Calculated properties

A surface O atom (bonded to Si, and to Hf of the adsorbate; 0.4 Å below the adsorbate-free surface's top heavy atom) beside the adsorbed product of the step O-H* + O-Hf(NEtMe)3* → (O)2Hf(NEtMe)2* + HNEtMe (earlier: Hf(NEtMe)4 binds at O-H and loses NEtMe as HNEtMe) on amorphous SiO2 with 4.1 OH groups/nm² (θ = 0.69 nm⁻²) was studied in r2SCAN+rVV10 (remark: one small patch, and a learned potential made the glass; the surface is metastable, as it has a lower form; the product may have lower forms), where its O–Si bond length equals 1.60 Å and its oxygen–hafnium bond distance to the adsorbate equals 2.01 Å.